interstitial oxygen near the interface of SiO2 on (001) Si under a biaxial tension of 1.5%, 8.3 Å into the Si from interface 1, bonded to 2 Si at charge 0 | r²SCAN (remark: one site in one model; shallow levels aren't counted) | charge state stable for all Fermi levels in the Si band gap 0.00 e